Calculated properties

Compound	Symmetry	Theory	net magnetic moment μ [Bohr magnetons per atom]
hexagonal Ga3NiCa3Ge2	P-62m	DFT-PBE	0.00
elpasolite ScKCs2Cl6	Fm-3m	r2SCAN+rVV10	0.00